Calculated properties

HSE06-D3(BJ)//r²SCAN+rVV10 gives the reaction O-[C3H9Si]* + Ru(EtCp)2 → O-Ru(EtCp)* + [C3H9Si]EtCp (Ru(EtCp)2 = bis(ethylcyclopentadienyl)ruthenium) at a full inhibitor layer of hexamethyldisilazane (bound by SiMe3(NHSiMe3) + H* → SiC3H9* + SiC3H11N; 2.8 per nm²), less one molecule per cell, on amorphous SiO2 with 4.1 OH per nm² (1.45 nm² cell) (remark: not checked against measurements; one patch of a glass that a learned potential made; the separated products may be too high; the slab has a lower form) a reaction energy to the fully separated products, referenced to the separated reactants of 3.64 eV.
rev-vdW-DF2 gives the reaction Ta(CH3C(CH2)CH3)Br4* → TaBr4* + CH3C(CH2)CH3* on Al-terminated Al3Ta(110) (remark: this method puts whole depositions too far uphill) an energy change of the surface reaction, each species adsorbed on its own of -0.98 eV.
optB88-vdW//rev-vdW-DF2 predicts that the reaction Al(acac)(CH3)2* → Al(acac)(CH3)* + CH3* on Al-terminated RuAl(100) (acac: acetylacetonate) (remark: this method puts whole depositions too far uphill) has an energy change of the surface reaction, each species adsorbed on its own of 0.01 eV.
r²SCAN+rVV10//rev-vdW-DF2 gives the reaction Rh(Me-amd)(CO)* → Rh(Me-amd)* + CO* on Al/Rh-terminated RhAl(110) (Me-amd: N,N'-dimethylacetamidinate) (remark: this method puts whole depositions too far uphill) an energy change of the surface reaction, each species adsorbed on its own of 0.61 eV.
r²SCAN+rVV10 gives the etch step (*Si)2(*SiCl)SiCl → the surface without it + SiCl2(g) (SiCl2 leaving, with its neighbour's Cl; biaxially strained by -2%) on Si(100)-(2×1):Cl with one Cl per dimer atom (1.14 nm² cell) (remark: not checked against measurements; for the first to leave a perfect terrace; the product is barely a minimum) a reaction energy (to the adsorbed products, before desorption) of 4.70 eV.
r²SCAN+rVV10 predicts that the reaction Ti(NMe2)4 → Ti(NMe2)3* + NMe2* (dissociative adsorption) on Ru(0001) with an ordered (2×2) adlayer of hcp-site O at θ = 1/4 (1.01 nm² cell) (remark: not checked against measurements) has a best-site reaction energy, separated reactants to product (best of the sites found) of -3.49 eV.
rev-vdW-DF2//r²SCAN+rVV10 gives the reaction Cl* + H* → HCl(g) (recombinative desorption) at the two atoms of one dimer (Si-Cl and Si-H) on otherwise clean Si₀.₂₅Ge₀.₇₅(001)-(2×1) strained to the Si lattice constant (−3.0%) (2.36 nm² cell) (remark: not checked against measurements; one random arrangement of the alloy) a ΔE_rxn (separated products) of 2.52 eV, an energy change of reaction up to the adsorbed products of 2.14 eV and a product desorption energy of 0.38 eV.
rev-vdW-DF2 gives the elementary step MoO(NH)(OH)* → Mo(NH)(OH)* + O* on β-Mo₂N(001) (Mo/N termination) (remark: this method puts whole depositions too far uphill) an energy change of the surface reaction, each species adsorbed on its own of 0.21 eV.
RPBE//rev-vdW-DF2 gives the reaction Ir(C2H4)2(Cp)* → Ir(C2H4)2* + (Cp)* on Ir(211) (remark: this method puts whole depositions too far uphill) an energy change of the surface reaction, each species adsorbed on its own of -2.45 eV.
optB88-vdW//rev-vdW-DF2 gives the loss of one H atom from adsorbed SiH₂Br₂ to the Mo(110) surface, leaving SiHBr₂* and H* (remark: not checked against measurements) an energy change of the surface reaction, each species adsorbed on its own of -0.04 eV.
optB88-vdW//rev-vdW-DF2 gives the RuCl(CO)₂* → RuCl(CO)* + CO* step on ruthenium/silicon-terminated CsCl-type RuSi(110) (remark: this method puts whole depositions too far uphill) an energy change of the surface reaction, each species adsorbed on its own of -0.07 eV.
r²SCAN+rVV10//rev-vdW-DF2 gives the elementary step Al(N(CH₃)₂)Br* → AlBr* + N(CH₃)₂* over γ-TiAl(110) with Al termination (remark: this method puts whole depositions too far uphill; the slab's lower magnetic state isn't used) an energy change of the surface reaction, each species adsorbed on its own of 0.48 eV.
r²SCAN+rVV10//rev-vdW-DF2 predicts that the transformation of surface-bound Ti(NH₂)Br into surface-bound Ti(HBr)(NH) on the nitrogen/titanium-terminated (100) face of TiN (remark: this method puts whole depositions too far uphill) has an energy change of the surface reaction, each species adsorbed on its own of 3.22 eV.
ωB97M-V//r²SCAN+rVV10 predicts that the ligand transfer F* + BCl3 → Cl* + BFCl2, which hands Cl to the added Al atom (originally bonded to 5 F; already with 2 Cl in place of as many F) on α-AlF₃ (011̄2) surface with one additional AlF₃ unit on it (1.92 nm² cell) (remark: not checked against measurements; other bonds change too; the product has a lower form) has an energy of the separated products relative to the separated reactants of 0.26 eV and an E_des of the gaseous product of 0.28 eV.
RPBE//rev-vdW-DF2 gives the surface reaction BH(ads) → B(ads) + H(ads) on Cu(111) (remark: not checked against measurements) an energy change of the surface reaction, each species adsorbed on its own of 1.09 eV.
r²SCAN+rVV10 predicts that the reaction O-H* + Ru(EtCp)2 → O-Ru(EtCp)* + EtCpH (Ru(EtCp)2 = bis(ethylcyclopentadienyl)ruthenium) at a full inhibitor layer of (dimethylamino)trimethylsilane (bound by SiMe3(NMe2) + H* → SiC3H9* + C2H7N; 2.5 per nm²) on disordered RuO₂ on Ru(0001) with an OH density of 3.8 nm⁻² (ruthenium native-oxide model) (1.57 nm² cell) (remark: not checked against measurements; a surface atom is drawn up, over an unknown barrier; one patch of a glass that a learned potential made) has an energy of the adsorbed products relative to the separated reactants of 1.89 eV and a reaction energy to the fully separated products, referenced to the separated reactants of 2.16 eV.
optB88-vdW//rev-vdW-DF2 gives CCN* dissociation to C2* + N* on the CoSi(100) surface exposing both Co and Si (remark: not checked against measurements) an energy change of the surface reaction, each species adsorbed on its own of 0.54 eV.
RPBE//r²SCAN+rVV10 predicts that the etch step *AlH + *H → AlH2(g) (the Al is an adatom, and takes H from the terrace) on Al(111) with 8.2 H per nm² on its terrace (1.10 nm² cell) (remark: not checked against measurements; the open-shell product is less sure) has a reaction energy including product desorption of 1.07 eV, an E_des of the gaseous product of 1.44 eV and a product desorption energy, starting from its lowest-energy adsorption mode found of 1.64 eV.
RPBE//rev-vdW-DF2 gives the reaction Si(CH3)3* → Si(CH3)2* + CH3* on W(110) (remark: not checked against measurements) an energy change of the surface reaction, each species adsorbed on its own of -0.45 eV.
optB88-vdW//rev-vdW-DF2 gives the reaction ScBr* + H* → Sc* + HBr* on Al/Sc-terminated Al3Sc(111) (remark: this method puts whole depositions too far uphill) an energy change of the surface reaction, each species adsorbed on its own of 2.88 eV.
r²SCAN+rVV10//rev-vdW-DF2 predicts that the reaction Zn(hfac)* → Zn* + hfac* on Rh(111) (hfac: hexafluoroacetylacetonate) (remark: this method puts whole depositions too far uphill; the slab's lower magnetic state isn't used) has an energy change of the surface reaction, each species adsorbed on its own of 0.22 eV.
optB88-vdW//r²SCAN+rVV10 predicts that the reaction O-H* + BuCN → O-(BuCN·H)* (BuCN = pentanenitrile) on amorphous Al₂O₃ with 7.2×10¹⁴ OH/cm² (1.11 nm² cell) (remark: not checked against measurements; one patch of a glass that a learned potential made; the slab has a lower form) has an energy of the adsorbed products relative to the separated reactants of -0.76 eV.
r²SCAN+rVV10 predicts that the reaction S (adatom) + Si (top layer) → S (top layer) + Si (adatom) (an adatom's exchange into the top layer) on clean silicon (001) surface with a 2×1 reconstruction (2.36 nm² cell) (remark: not checked against measurements; a bare dimer is flat rather than buckled in some state) has an energy of reaction of 1.15 eV and a best-site reaction energy to the product, among the sites sampled of 0.74 eV.
rev-vdW-DF2 predicts that CH₂OH(ads) → HCHO(ads) + H(ads) on Ni-terminated δ-Ni₂Si(100) (axes b < a < c) (remark: not checked against measurements) has an energy change of the surface reaction, each species adsorbed on its own of -0.08 eV.
optB88-vdW//r²SCAN+rVV10 gives the reaction N-H* + B2H6 → N-B2H5* + H2 on amorphous Si₂N₂O functionalized with NH₂ at 1.7/nm², OH at 3.4/nm² and NH at 3.4/nm² (1.18 nm² cell) (remark: not checked against measurements; its edge-sharing tetrahedra may be unusually reactive; one patch of a glass that a learned potential made; other bonds change too; the slab has a lower form) an energy of the adsorbed products relative to the separated reactants of -0.86 eV, a reaction energy to the fully separated products, referenced to the separated reactants of -0.78 eV and a by-product desorption energy of 0.09 eV.
r²SCAN on r²SCAN+rVV10 geometries gives the reaction Si-O + HF → Si-F + H-O of one molecule with one Si-O bond in glassy phosphosilicate network of composition Si₃₂P₄O₇₄ with 0.125 P atoms per Si (mean over 3 typical bonds) (remark: the same calculation in r2SCAN+rVV10 missed its lab check on reaction energies; the glass is a bond-switching model) a reaction energy relative to the gas-phase molecule and the pristine glass (negative = exothermic) of 0.12 eV.
r²SCAN on r²SCAN+rVV10 geometries gives the reaction Si-N + HF → Si-F + H-N of one molecule with one Si-N bond in hydrogenated amorphous silicon carbonitride (SiCN:H) with 21% H (modelled as Si46N32C26H28) (at one 1.73 Å bond picked as typical, with the attacked Si bonded to 2 N and 2 C, and the leaving N to 3 Si at angles of 121° and 122° to the bond) (remark: the same calculation in r2SCAN+rVV10 missed its lab check on reaction energies; the glass is a bond-switching model; this glass's gap and easiest reactions may be those of defects; the attacked bond doesn't fully break) a reaction energy relative to the gas-phase molecule and the pristine glass (negative = exothermic) of 0.92 eV.
r²SCAN+rVV10//rev-vdW-DF2 predicts that the surface step TiCl₄* + AlI₂* → AlClI₂* + TiCl₃* on the aluminum-terminated (110) face of Al₃Ti (remark: this method puts whole depositions too far uphill; may include the slab's own magnetism) has an energy change of the surface reaction, each species adsorbed on its own of 0.20 eV.
RPBE//rev-vdW-DF2 gives the decomposition step of surface-bound cyclic C(CCH₃)CCHCHCH to cyclic C(CCH₂)CCHCHCH plus adsorbed H on Al/Ni-terminated NiAl(110) (remark: not checked against measurements) an energy change of the surface reaction, each species adsorbed on its own of 0.22 eV.
r²SCAN+rVV10//rev-vdW-DF2 gives Al(CH₃)I₂* → Al(CH₃)I* + I* on the Al-terminated θ-CuAl₂(001) surface (remark: this method puts whole depositions too far uphill) an energy change of the surface reaction, each species adsorbed on its own of -0.11 eV.
RPBE//rev-vdW-DF2 gives the reaction CH3CH2CH2* → CH3CH2CH* + H* on Co(0001) (remark: not checked against measurements) an energy change of the surface reaction, each species adsorbed on its own of -0.18 eV.
RPBE//rev-vdW-DF2 gives bond scission in SiCl₂I₂* yielding SiCl₂I* + I* on hexagonal MoSi₂(101̄1) terminated by Si atoms (remark: not checked against measurements; the surface itself rearranges) an energy change of the surface reaction, each species adsorbed on its own of -0.71 eV.